Computed values

Task: estimate the r2SCAN on r2SCAN+rVV10 geometries result for a surface Co atom (bonded to 9 Co, and to Cl and Hf of the adsorbate; 0.1 Å above the adsorbate-free surface's top heavy atom; one of 2 alike) beside intact adsorbed HfCp2Cl2 on adsorbate-free Co (0001) facet (coverage 1.19 × 10¹⁴ cm⁻²).
Answer: Bader charge of Co (ground state) -0.05 e, Bader charge of Co (with the core hole, counting its charge) -0.13 e, local spin moment of Co (ground state) 1.79 μB and local spin moment of Co (with the core hole) 0.43 μB